DFT results

Task: estimate the r2SCAN on r2SCAN+rVV10 geometries result for intact adsorbed 1,3-dimethylimidazol-2-ylidene on amorphous SiO<sub>2</sub> with a surface fluorine density of 4.1 nm⁻² (coverage 0.69 × 10¹⁴ cm⁻²) (remark: one small patch, and a learned potential made the glass; the surface is metastable, as it has a lower form).
Answer: change in vacuum level on adsorption (after minus before) -0.90 eV

Q: What does PW6B95-D3(BJ)//ωB97X-D3(BJ) give for the abstraction reaction RhH(CO)<sub>4</sub> + F → Rh(CO)<sub>4</sub> + HF in the gas phase (remark: the same calculation in ωB97M-V missed its lab check on transition metals' reaction enthalpies)?
A: The enthalpy change from reactants to products at 298 K is -285.6 kJ/mol.

Task: estimate the r2SCAN on r2SCAN+rVV10 geometries result for a surface Cl atom (bonded to Ge, and to Ga of the adsorbate; 0.1 Å above the adsorbate-free surface's top heavy atom) beside reacted GaEt3 (split into C4H10ClGa (with Cl from the slab, on Cl) and C2H5 (on Ge)) on Cl-terminated Si<sub>0.5</sub>Ge<sub>0.5</sub>(100)-(2×1) (one Cl per dimer atom) (coverage 0.82 × 10¹⁴ cm⁻²) (remark: one random arrangement of the alloy; other products may be lower).
Answer: ground-state Bader charge of Cl -0.56 e and q<sub>Bader</sub>(Cl) with the core hole (hole charge included) 0.03 e

Q: What does DD-RSH-CAM give for the point defect W<sub>Al</sub> in tetragonal GaAlSb<sub>2</sub> (P-4m2, #115) (alloy with an ordered atomic arrangement) (remark: a charge may not be stable)?
A: The lower limit of the stable charge states is -1 e.